First-principles data

Compound & Space group & System & Method & Remark & Result \\
\hline
C6H9N3S2 & P2_1, #4 & - & HSE06+D3 & - & theoretical energy band gap 2.86 eV \\
RbCuMnTe2 & I-4m2, #119 & under uniaxial strain of +2.4% in the [001] direction & mBJ & - & maximum spin magnetic moment on a single atom 4.158 μ_B \\
SnPbAs2 & R3m, #160 & - & HSE06 & - & theoretical energy band gap 0.00 eV \\
Rb2BaCd2S4 & C2/m & on the lattice of Cs2BaCd2S4 & r²SCAN & doubtful & hole effective mass mh* harmonically averaged over directions 1.320 m_0 \\
HfZrIr2Co2In2 & P-4m2, #115 & (001) in-plane biaxial strain of -1.6% & LDA & - & magnetization M 0.15 μB/atom \\
FeCoAl2 & P4/mmm, #123 & - & PBEsol & - & C12 155.6 GPa; C13 129.7 GPa; C33 314.6 GPa; C44 151.1 GPa; maximum spin magnetic moment on a single atom 0.617 μ_B; ν_VRH 0.247 \\
AlB3N4 & Imm2, #44 & - & PET-MAD-S 1.6+D3(BJ) (machine-learned potential) & - & heat of formation -0.99 eV atom⁻¹ \\
LiVPtHg & F-43m, #216 & - & PET-OMat-S+D3(BJ) (machine-learned potential) & without LO-TO splitting & ω_max(Γ) 393 cm⁻¹ \\